Simulation summary

Compound  Symmetry  System  Functional  Result
AlHf3N  Cmcm, orthorhombic  -  PET-OMAD, quasi-harmonic to first order (on a structure that the potential relaxed and DFT didn't)  MLIP-predicted CLTE at room temperature, averaged over the three axes 7.5 10⁻⁶/K; average linear CTE (300–1000 K, MLIP) 8.2 10⁻⁶/K; MLIP-predicted mode-averaged Gruneisen parameter at room temperature 1.38; a-axis CTE at room temperature (MLIP) 1.1 10⁻⁶/K; αb (300 K, MLIP) 10.9 10⁻⁶/K; thermal expansion coefficient along the c axis at room temperature from a machine-learned potential 10.5 10⁻⁶/K
CuHf2Se4Br  P-3m1  -  HSE06+D3  E_f -1.2 eV atom⁻¹
ScFeIr6  P4/mmm  -  r2SCAN  ρ 18.06 g/cm3; cohesive energy (E_coh) 6.80 eV atom⁻¹; total DOS at the Fermi energy 0.833 per eV per atom
cubic thorium dioxide  -  -  r2SCAN  total magnetic moment per atom 0.0 Bohr magnetons per atom
Ba2N3  P-1, triclinic  -  r2SCAN+rVV10  atomic volume 23 Å3/atom
monoclinic BaBiO3  C2/m  -  HSE06  total magnetic moment per atom 0.0 Bohr magnetons per atom
Zn2P2Se6  R-3  -  a calculation of effective masses (r2SCAN on HSE06+D3's structure, without spin-orbit coupling)  m*e along the heaviest axis 0.81 m₀; energy of the next band above the CBM at the same k-point, relative to the CBM 0.81 eV; hole DOS mass 3.31 m₀; energy separation between the highest and second-highest valence bands at the VBM k-point 0.62 eV; smallest energy separation to the next band among states near the valence band maximum 0.35 eV
half-Heusler AsHfIr  F-43m, cubic  -  r2SCAN  total magnetic moment per atom 0.0 Bohr magnetons per atom
MnPRh3  P4/nmm, tetragonal  -  r2SCAN  total magnetic moment per atom 0.0 Bohr magnetons per atom
β-platinum dioxide  -  temperature: 600  scattering in proportion to the density of states in r2SCAN  thermoelectric power of the undoped compound at 600 K, with relaxation time inversely proportional to the density of states 45 uV/K
Be2IrRu  Fm-3m, cubic  -  linear response in PBEsol  electron-phonon coupling constant λ 0.67
KNaB2O4  R32  -  r2SCAN  atomic volume 13 Å3/atom
D019 YAl3  P63/mmc  -  r2SCAN with the coupling to phonons  r2SCAN Sommerfeld coefficient 3.83 mJ/(mol K²)
KCrH3  Pm-3m  -  r2SCAN  theoretical energy gap 0.0 eV
AlNaSe2  I-42d, tetragonal  -  r2SCAN  total magnetic moment per atom 0.0 Bohr magnetons per atom
AlGaSiZr  I4/mmm, tetragonal  -  r2SCAN  total magnetic moment per atom 0.0 Bohr magnetons per atom